First-principles data

| crystal | symmetry | method | remark | net moment [μB/atom] |
|---|---|---|---|---|
| cubic Rh₉As₈ | Fm3̄m, #225 | r²SCAN+rVV10 | - | 0.00 |
| TiNiSb | F-43m | r²SCAN | - | 0.00 |
| Lu2N | P63/mmc | r²SCAN | the magnetic order is undecided | 0.04 |
| orthorhombic V₂MoO₈ | Cmm2, #35 | r²SCAN+rVV10 | - | 0.00 |
| tetragonal Cr₁₀Rh₃Al₂ | I4/mmm, #139 | r²SCAN | the magnetic order is undecided | 0.53 |
| monoclinic Ge₃₁MoAsTe₇Se₂₄ | Cm, #8 | r²SCAN+rVV10 | the magnetic order is undecided | 0.05 |
| monoclinic Zn₇Ga₂Ge₃O₁₆ | P2, #3 | r²SCAN | - | 0.00 |
| Ti2AlSi3 | Amm2 | r²SCAN | - | 0.00 |
| Bi12MoO20 | I23 | r²SCAN+rVV10 | - | 0.00 |
| triclinic Ca₇La₁₆BeSn₈O₄₈ | P1, #1 | HSE | - | 0.00 |
| trigonal W₁₈CS₃₅ | P3m1, #156 | vdW-DF3-opt2 | - | 0.00 |
| CdZn3Be4Se8 | Pm | r²SCAN | - | 0.00 |
| rhombohedral MgVO₂ | R3̄m, #166 | r²SCAN+U | - | 0.00 |
| Fe17V2O4(PO4)11 | P1 | r²SCAN+U | - | 0.01 |
| skutterudite CoAs₃ | - | r²SCAN | - | 0.00 |
| hexagonal La₇Pd₃ | P6₃mc, #186 | BEEF-vdW | - | 0.00 |
| Sr3Zn2Sn2 | Immm | r²SCAN | - | 0.00 |
| Ba7BiCu4Ir4O24 | Pc | r²SCAN+U | the magnetic order is undecided | 0.02 |
| Na4BaTi2Si10B2O30 | P-1 | r²SCAN+rVV10 | - | 0.00 |
| trigonal CaHf₂N₂ | P3m1, #156 | r²SCAN | - | 0.00 |
| hexagonal Sc₂CS | P6₃/mmc, #194 | r²SCAN | - | 0.00 |
| Pb2Hf2ZrN3 | I4/mmm | r²SCAN | - | 0.00 |
| tetragonal CaZn₂Ge₂ | I4/mmm, #139 | GGA-PBEsol | - | 0.00 |
| monoclinic LuScC | C2/m, #12 | r²SCAN | the magnetic order is undecided | 0.06 |